Simulation summary

Formula; Space group; Theory; Calculated band gap [eV]
Li4Be2P2Se; No. 164; HSE06+D3; 1.9